compound, symmetry, case, theory, remark, result
zirconium silicate (ZrSiO4), "I4_1/amd, No. 141", Cd atom occupying a Si lattice site (Cd_Si), G0W0 from r2SCAN + r2SCAN relaxation energies, the host's gap may be too narrow; the carriers probably lie mostly on the host's atoms; not converged with the cell's size; not checked against measurements, transition level ε(+2/+1) measured from the VBM 1.29 eV
α-alumina, "R-3c, No. 167", "Ni atom occupying an Al lattice site (Ni_Al), total spin moment of 1 μB in the 0 charge state and 2 μB in the -1 charge state", DD-r2SCAN, -, transition level ε(0/−1) measured from the VBM 2.58 eV; transition level ε(0/−1) measured down from the CBM 7.57 eV
zircon-type hafnium silicate, -, Pt atom occupying a Si lattice site (Pt_Si), HSE06 hybrid DFT, "spin-orbit coupling matters here, and is left out; less sure for a partly filled d or f shell; the host's gap may be too narrow", transition level ε(+2/+1) measured from the VBM 0.59 eV; transition level ε(+2/+1) measured down from the CBM 6.66 eV; transition level ε(+1/0) measured from the VBM 1.55 eV; transition level ε(+1/0) measured down from the CBM 5.70 eV; transition level ε(0/−1) measured from the VBM 3.23 eV; transition level ε(0/−1) measured down from the CBM 4.02 eV
tetragonal zirconia, -, Ca atom occupying a Zr lattice site (Ca_Zr), DD-RSH-CAM, -, transition level ε(0/−2) measured from the VBM 2.29 eV
AlGaSb2, "P-4m2, No. 115", "Rh atom occupying a Ga lattice site (Rh_Ga), chemically ordered alloy", HSE06 hybrid DFT, "spin-orbit coupling matters here, and is left out; less sure for a partly filled d or f shell; a charge may not be stable", transition level ε(−1/−2) measured from the VBM 1.03 eV; transition level ε(−1/−2) measured down from the CBM 0.06 eV
gallium nitride (GaN), -, "Mn–S defect pair (Mn_Ga–S_N), total spin moment of 3 μB in the +2 charge state and 4 μB in the +1 charge state", r2SCAN meta-GGA, the pair isn't bound at some charges; this method missed its lab check, transition level ε(+2/+1) measured from the VBM 0.25 eV; transition level ε(+2/+1) measured down from the CBM 2.12 eV
α-quartz germanium dioxide, "P3_121, No. 152", "S atom occupying an O lattice site (S_O), total magnetic moment 0 μB for q = +2 and 1 μB for q = +1, metastable configuration at q = +2", HISS, the same atoms are lower as another defect; this method missed its lab check, transition level ε(+2/+1) measured from the VBM 1.63 eV; transition level ε(+2/+1) measured down from the CBM 5.29 eV
monoclinic HfO2, P21/c, "Ca on Hf's site next to a vacancy of O, on the O site with 3 Hf neighbours at a mean 2.08 Å, net spin 1 μB at charge +1 and 0 μB at charge 0", DD-r2SCAN, one charge is never the lowest (negative U), transition level ε(+1/0) measured from the VBM 1.06 eV; transition level ε(+1/0) measured down from the CBM 5.52 eV
alpha-quartz silica, "P3_221, No. 154", "oxygen–silicon divacancy (V_O–V_Si), ground-state configuration in each charge state", HSEsol, depends on the cell's size; not checked against measurements, "transition level ε(−1/−2) measured from the VBM 3.99 eV; pressure coefficient of ε(-1/-2) − E_V -434 meV/GPa; shift per unit pressure of the (-1/-2) trap depth measured from the conduction band edge, E_C − E_T 538 meV/GPa"
silicon (Si), -, "Au–Bi defect pair (Au_Si–Bi_Si), total spin moment of 0 μB in the 0 charge state and 1 μB in the -1 charge state", HISS, the spin is unsure; this method missed its lab check, transition level ε(0/−1) measured from the VBM 0.87 eV; transition level ε(0/−1) measured down from the CBM 0.56 eV
B-niobium pentoxide, -, N in an interstitial position (N_i), HSE06 hybrid DFT, a lower state may be missing; the host's gap is unsure; this method missed its lab check, transition level ε(0/−1) measured from the VBM 3.07 eV; transition level ε(0/−1) measured down from the CBM 1.01 eV; transition level ε(−1/−3) measured from the VBM 3.75 eV; transition level ε(−1/−3) measured down from the CBM 0.33 eV
AlInP2, "P-4m2, No. 115", Mo in an interstitial position (Mo_i), DD-RSH-CAM, a lower state may be missing; less sure for a partly filled d or f shell; a charge may not be stable; this method missed its lab check, transition level ε(+3/+2) measured from the VBM 0.21 eV; transition level ε(+3/+2) measured down from the CBM 2.16 eV
alpha-tellurium dioxide, -, Ba atom occupying a Te lattice site (Ba_Te), DD-RSH-CAM, the host's gap may be too wide, transition level ε(0/−2) measured from the VBM 1.78 eV; transition level ε(0/−2) measured down from the CBM 3.19 eV
an extra Ir atom in amorphous SiO2 of low density, -, mean over cells' lowest sites, HSE06 on r2SCAN geometries, not checked against measurements; the glass is a bond-switching model, transition level ε(+2/+1) measured from the VBM 1.94 eV; transition level ε(+1/0) measured from the VBM 2.86 eV; transition level ε(0/−1) measured from the VBM 5.38 eV
Ir_i in amorphous Zr2Al2O7, -, "ensemble mean over amorphous models, lowest-energy site in each", DD-PBE0 on r2SCAN geometries, not checked against measurements; a learned potential made the glass, transition level ε(+3/+1) measured from the VBM 2.72 eV; transition level ε(+1/−1) measured from the VBM 4.21 eV
carbon (C), "Fd-3m, No. 227", "native C interstitial (C_i), total magnetic moment 1 μB for q = -1 and 0 μB for q = -2, metastable configuration at q = -1", r2SCAN meta-GGA, one charge would lose its carrier to a band; this method missed its lab check, transition level ε(−1/−2) measured from the VBM 4.39 eV; transition level ε(−1/−2) measured down from the CBM -0.03 eV
"extra Rh atom in organosilicate glass (SiCOH), CH2 bridge fraction 25%", -, "ensemble mean over amorphous models, lowest-energy site in each", DD-PBE0 on r2SCAN geometries, not checked against measurements; the glass is a bond-switching model; this method may prefer other sites, transition level ε(+3/+2) measured from the VBM 0.30 eV; transition level ε(+2/+1) measured from the VBM 1.62 eV; transition level ε(+1/0) measured from the VBM 4.25 eV
an extra Mo atom in amorphous CaMgSi2O6, -, mean over cells' lowest sites, r2SCAN meta-GGA, not checked against measurements; a learned potential made the glass, transition level ε(+4/+3) measured from the VBM 0.94 eV; transition level ε(+3/+1) measured from the VBM 2.93 eV; transition level ε(+1/0) measured from the VBM 3.61 eV
interstitial Sc atom in a-SiC:H with 42% H, -, "ensemble mean over amorphous models, lowest-energy site in each", HSE06 on r2SCAN geometries, not checked against measurements; the glass is a bond-switching model; charge or spin leaves the guest in some cells, transition level ε(+1/0) measured from the VBM 1.80 eV
indium nitride (InN), -, Ir atom occupying an In lattice site (Ir_In), r2SCAN with HSE06 band edges + a hydrogenic model with r2SCAN's band mass, "an unsure finite-size correction; spin-orbit coupling matters here, and is left out; less sure for a partly filled d or f shell; this method missed its lab check", transition level ε(+2/+1) measured from the VBM 0.66 eV; transition level ε(+2/+1) measured down from the CBM 0.02 eV; transition level ε(+1/0) measured from the VBM 0.67 eV; transition level ε(+1/0) measured down from the CBM 0.01 eV
InAl3P4, P-43m, "Bi on Al's site, an ordered alloy", DD-RSH-CAM, "spin-orbit coupling matters here, and is left out", transition level ε(+2/+1) measured from the VBM 0.74 eV; transition level ε(+2/+1) measured down from the CBM 1.81 eV; transition level ε(+1/0) measured from the VBM 1.28 eV; transition level ε(+1/0) measured down from the CBM 1.27 eV
aluminum nitride (AlN), -, "Se atom occupying a N lattice site (Se_N), total spin moment of 0 μB in the +1 charge state and 1 μB in the 0 charge state", HISS, this method missed its lab check, transition level ε(+1/0) measured from the VBM 5.78 eV; transition level ε(+1/0) measured down from the CBM 0.83 eV
orthorhombic antimony selenide, -, "Rh atom occupying a Sb lattice site (Rh_Sb), 4c Wyckoff site, 5 Se neighbors, mean distance 2.84 Å", HSE06 hybrid DFT, less sure for a partly filled d or f shell, transition level ε(0/−1) measured from the VBM 1.12 eV; transition level ε(0/−1) measured down from the CBM 0.32 eV
4H-silicon carbide, "P6_3mc, No. 186", "Si–vacancy defect pair (Si_C–V_C), C(k) and C(k) sites, total magnetization 0 μ_B (q = +2) and 1 μ_B (q = +1)", r2SCAN meta-GGA, this method missed its lab check, transition level ε(+2/+1) measured from the VBM 0.79 eV; transition level ε(+2/+1) measured down from the CBM 1.82 eV
Al4AsSb3, "P-43m, No. 215", "Li atom occupying an Al lattice site (Li_Al), chemically ordered alloy", DD-RSH-CAM, "spin-orbit coupling matters here, and is left out", transition level ε(−1/−2) measured from the VBM 0.54 eV; transition level ε(−1/−2) measured down from the CBM 0.93 eV
Sn adsorbed on free-standing single-layer 2H-MoTe2, -, -, dielectric-dependent range-separated hybrid r2SCAN, a charge is only barely stable; such values missed their lab check, transition level ε(+2/+1) measured from the VBM 0.12 eV; transition level ε(+2/+1) measured down from the CBM 1.79 eV; charge-state transition energy E(+2/+1) on the absolute vacuum scale -5.28 eV
Ge4SSe3, "P-1, No. 2", "Ru atom occupying a Ge lattice site (Ru_Ge), ordered alloy, 2i site coordinated by 1 S and 2 Se, mean distance 2.53 Å", G0W0 from r2SCAN + r2SCAN+rVV10 relaxation energies, less sure for a partly filled d or f shell; a charge may not be stable; not converged with the cell's size; not checked against measurements, transition level ε(0/−1) measured from the VBM 1.15 eV; transition level ε(−1/−2) measured from the VBM 1.26 eV
Aurivillius-phase SrBi2Ta2O9, Cmc21, "P on O's site, on the 8b site with 1 Ta neighbours at a mean 1.89 Å", r2SCAN with HSE06 band edges, an unsure finite-size correction; the host's gap is unsure; this method missed its lab check, transition level ε(+7/−1) measured from the VBM 3.17 eV; transition level ε(+7/−1) measured down from the CBM 0.60 eV
HZO (HfZrO4), "P-1, No. 2", "W atom occupying a Hf lattice site (W_Hf), chemically ordered alloy", HSE06 hybrid DFT, "spin-orbit coupling matters here, and is left out; less sure for a partly filled d or f shell; a charge may not be stable; the carriers may be the host's own; the host's gap may be too narrow", transition level ε(−1/−3) measured from the VBM 5.33 eV; transition level ε(−1/−3) measured down from the CBM 0.12 eV; transition level ε(−3/−4) measured from the VBM 5.36 eV; transition level ε(−3/−4) measured down from the CBM 0.09 eV
tetragonal SrTiO3, I4/mcm, "Ag on Ti's site, net spin 0 μB at charge +1 and 1 μB at charge 0", HSE06 hybrid DFT, the same atoms are lower as another defect; one charge is never the lowest (negative U); depends on the cell's size; may include a distortion of the host itself, transition level ε(+1/0) measured from the VBM 0.95 eV; transition level ε(+1/0) measured down from the CBM 2.40 eV
indium gallium zinc oxide (ZnInGaO4), "R3m, No. 160", Ir atom occupying an In lattice site (Ir_In), HSE06 hybrid DFT, "spin-orbit coupling matters here, and is left out; less sure for a partly filled d or f shell; a charge may not be stable; the carriers may be the host's own; the host's gap may be too narrow", transition level ε(+3/+2) measured from the VBM 0.01 eV; transition level ε(+3/+2) measured down from the CBM 3.04 eV
monoclinic arsenic triselenide, "P2_1/c, No. 14", "Rh atom occupying an As lattice site (Rh_As), 4e position, CN = 3 (Se), average neighbour distance 2.42 Å", HSE06 hybrid DFT, less sure for a partly filled d or f shell; a charge may not be stable, transition level ε(+2/0) measured from the VBM 0.09 eV; transition level ε(+2/0) measured down from the CBM 1.95 eV; transition level ε(−1/−2) measured from the VBM 1.87 eV; transition level ε(−1/−2) measured down from the CBM 0.17 eV; transition level ε(−2/−4) measured from the VBM 1.94 eV; transition level ε(−2/−4) measured down from the CBM 0.10 eV